In₂GaSb₃ (I-4m2, #119), +3% isotropic strain within the (001) plane by DFT-PBE (remark: doubtful) → strain energy 10.23 meV atom⁻¹
Li9P2N (R-3m), +3% biaxial strain in the (10-10) plane, other dimensions held by HSE06@PBE → calculated lowest direct bandgap 2.007 eV
HfO₂, two-dimensional crystal by HSEsol → electron affinity χ 2.64 eV
BaCa₂PbO (P4/mmm, #123) by WC → formation enthalpy -1.58 eV per atom